Simulation summary

- VN (P-6m2), indium impurity atoms dissolved, element-rich limits at μ_i = μ_i(pure element) or where a vacancy formation energy reaches zero, other compounds neglected: RPBE on r²SCAN geometries (remark: the same calculation in r2SCAN missed its lab check; a structure wasn't relaxed in its final electronic state; this route is in doubt) equilibrium activation energy Q for diffusion via V vacancies in the V-rich limit, measured from its lowest-energy site 5.83 eV, activation energy for N-vacancy-mediated diffusion at equilibrium under V-rich conditions, referenced to the most stable site 7.14 eV, activation energy for V-vacancy-mediated diffusion at equilibrium under N-rich conditions, referenced to the most stable site 3.88 eV, N-rich equilibrium activation enthalpy of diffusion via V_N, with its most stable site as the zero of energy 12.98 eV
- V2N (P-31m), chromium impurity atoms dissolved, element-rich limits at μ_i = μ_i(pure element) or where a vacancy formation energy reaches zero, other compounds neglected: PBEsol on r²SCAN geometries (remark: the same calculation in r2SCAN missed its lab check) equilibrium activation energy Q for diffusion via V vacancies in the V-rich limit, measured from its lowest-energy site 5.69 eV, activation energy for V-vacancy-mediated diffusion at equilibrium under N-rich conditions, referenced to the most stable site 4.01 eV